Simulation summary

Compound & System & Functional & Highest occupied orbital energy E_HOMO of the reacted slab (vacuum level at zero, any gaseous product desorbed) [eV] & Lowest unoccupied energy level of the product slab with respect to vacuum, without any gaseous by-product [eV] & Change in outward dipole moment per cell from the pre-reaction to the post-reaction surface (any gaseous product removed) [e Å] \\
\hline
(101)-oriented alpha-cristobalite SiO2 with a silanol number of 4.9 OH/nm2 (all single silanols) & reaction O-BH2* + H2O → O-BH(OH)* + H2 (co-reactant's ligand exchange; following O-H* + BH3 → O-BH2* + H2; the grafted B is bonded to one O of the surface), 1.63 nm² supercell & r2SCAN+rVV10 & -7.73 & -1.09 & 0.47 \\